trigonal B5PS4 in P3m1 was studied in HSE06, where its formation energy per atom equals -0.44 eV atom⁻¹.

tetragonal Pb2InI5 in I4/mcm was studied in r²SCAN+rVV10, where its formation energy per atom equals -0.66 eV atom⁻¹.

Within rev-vdW-DF2, GeNCl in Pmn21 is found to have a formation energy per atom of -0.44 eV atom⁻¹.

Within HSE06+D3, monoclinic LaSe2 in P21/c is found to have a formation energy per atom of -2.08 eV atom⁻¹.

SrFeScO4 in C2/m was studied in r²SCAN+U, where its formation energy per atom equals -2.89 eV atom⁻¹.

Within r²SCAN, tetragonal Sr2Mn3Sb2O2 in I4/mmm is found to have a formation energy per atom of -1.50 eV atom⁻¹.

Within rev-vdW-DF2, α-GeTe in R3m is found to have a formation energy per atom of -0.10 eV atom⁻¹. Experiment gives it a formation enthalpy of -7.8 kcal/mol (298 K).

Within r²SCAN, ScB2C2 in Pbam is found to have a formation energy per atom of -0.54 eV atom⁻¹.

HfTaGe in P4/nmm was studied in r²SCAN, where its formation energy per atom equals -0.62 eV atom⁻¹.

tetragonal Mn3Co4Sn in P4/mmm was studied in PBE, where its formation energy per atom equals -0.03 eV atom⁻¹.

rhombohedral LaMoN3 in R3c was studied in r²SCAN, where its formation energy per atom equals -1.10 eV atom⁻¹.

Within r²SCAN+rVV10, FeNi2Pt in P4/mmm is found to have a formation energy per atom of -0.17 eV atom⁻¹.

Within PBE, Heusler LuNi2Sn is found to have a formation energy per atom of -0.48 eV atom⁻¹.

orthorhombic K2CuCl3 in Pnma was studied in r²SCAN+rVV10, where its formation energy per atom equals -1.74 eV atom⁻¹.

Within r²SCAN, cubic MnCoCuSn in F-43m is found to have a formation energy per atom of 0.00 eV atom⁻¹.

Within r²SCAN, tetragonal UMnSi3 in I4mm is found to have a formation energy per atom of -0.31 eV atom⁻¹.

orthorhombic Hg2CdSe2Cl2 in I212121 was studied in PBE, where its formation energy per atom equals -0.61 eV atom⁻¹.

monoclinic PdCl2 in P21/c was studied in PBE, where its formation energy per atom equals -0.53 eV atom⁻¹. In the lab, PdCl2 (phase not stated) shows a formation enthalpy of -189.9 kJ/mol (298 K).

Within r²SCAN, monoclinic YHfTaO6 in Pc is found to have a formation energy per atom of -3.60 eV atom⁻¹.

ZnInPS in I212121 was studied in r²SCAN, where its formation energy per atom equals -0.61 eV atom⁻¹.

orthorhombic AgBaF4 in Cmc21 was studied in r²SCAN, where its formation energy per atom equals -2.74 eV atom⁻¹.

Co3MnF12 in P-1 was studied in r²SCAN+U, where its formation energy per atom equals -2.29 eV atom⁻¹.

Within r²SCAN+rVV10, orthorhombic RaBaSiS4 in Pnma is found to have a formation energy per atom of -1.86 eV atom⁻¹.

Within r²SCAN+D4, monoclinic C2H2NI in Cm is found to have a formation energy per atom of 0.03 eV atom⁻¹.